When Cs2HgSiSe4 (I-42m) is calculated with HISS, the calculated energy gap is 3.19 eV.